Calculated properties

A neutral O vacancy in TaO [Pm-3m] was studied in r2SCAN with the RPA's correction, where its V_O formation energy (RPA-corrected) equals 5.51 eV.

Within r2SCAN with the RPA's correction, a neutral O vacancy defect in orthorhombic strontium zirconium trioxide [Pnma] is found to have a V_O formation energy (RPA-corrected) of 7.22 eV.

Within r2SCAN with the RPA's correction, a neutral O vacancy in orthorhombic CaHfO3 [Pnma] is found to have a V_O formation energy (RPA-corrected) of 7.32 eV.

A neutral O vacancy defect in Sr₂RhHfO₆ [C2/m] was studied in r2SCAN with the RPA's correction, where its V_O formation energy (RPA-corrected) equals 3.35 eV.

A neutral O vacancy defect in monoclinic aluminum orthoniobate [C2/m] was studied in r2SCAN with the RPA's correction, where its V_O formation energy (RPA-corrected) equals 5.89 eV.

Within r2SCAN with the RPA's correction, a neutral O vacancy in Bi2SiO5 [Cmc21] is found to have a V_O formation energy (RPA-corrected) of 4.00 eV.

Within r2SCAN with the RPA's correction, a neutral O vacancy defect in aluminum orthotantalate (AlTaO₄) [I4₁md] is found to have a V_O formation energy (RPA-corrected) of 6.95 eV.

Within r2SCAN with the RPA's correction, a neutral O vacancy defect in HgCdO₂ [C2/m] is found to have a V_O formation energy (RPA-corrected) of 1.85 eV.